| Compound | Symmetry | System | Theory | Remark | Volume [Å³/atom] |
|---|---|---|---|---|---|
| orthorhombic Mg₃Zn₂Cu | Cmmm, #65 | - | r2SCAN meta-GGA | - | 16.5 |
| SbPS | P1 | - | optB88-vdW | - | 27.6 |
| tetragonal Ca₂HgNP | P4/mmm, #123 | - | PET-OMAD-S (machine-learned potential) | - | 19.3 |
| tetragonal Mg₂CdZnO₄ | P4̄m2, #115 | - | r2SCAN meta-GGA | - | 12.8 |
| trigonal Al₆N₅P | P31m, #157 | (0001)-plane biaxial strain: +2.4% | LAK | - | 12.2 |
| rhombohedral RbBrF₂ | R3̄m, #166 | - | GGA-PBEsol | - | 27.0 |
| monoclinic SrIn₂I₄ | C2/m, #12 | at 1 GPa | GGA-PBEsol | - | 38.2 |
| tetragonal Hf₂WPd | P4/mmm, #123 | +1.5% strain applied along the [110] axis | GGA-PBEsol | - | 17.9 |
| tetragonal TaW₅Ti₂ | I4/mmm, #139 | - | PET-OMat-S (machine-learned potential) | - | 16.3 |
| orthorhombic K₃AgCl₄ | Cmmm, #65 | - | MACE-MPA-0 (machine-learned potential) | doubtful: it relaxed to a cell whose proportions differ from the given one's by over 8% | 31.3 |
| orthorhombic SiSn | I2₁2₁2₁, #24 | - | MACE-MPA-0 (machine-learned potential) | - | 27.3 |
| Zn3CdSTe3 | Cm | - | Stillinger-Weber (force field) | - | 27.3 |
| Ti3RuZnCd | I4/mmm | - | GGA-PBEsol | - | 15.7 |
| trigonal Pb₂CdI₆ | P3̄1m, #162 | (0001)-plane biaxial strain: -0.75% | DFT-LDA | - | 37.5 |
| rhombohedral RaSrSTe | R3m, #160 | +1% strain applied along the [0001] axis | r2SCAN+rVV10 | - | 36.3 |
| rhombohedral HfSH₂ | R3̄m, #166 | - | SCAN+rVV10 | - | 11.7 |